{"formula": "adlayer of NH2 on Al-terminated D023-ZrAl3(110)", "case": "1.47 nm² of surface per periodic cell", "xc": "rev-vdW-DF2", "remark": "not checked against measurements; the surface itself rearranges", "average formation energy per adsorbate at a coverage of 10.2 nm⁻², relative to gas-phase NH3 and H2 [eV]": -0.81}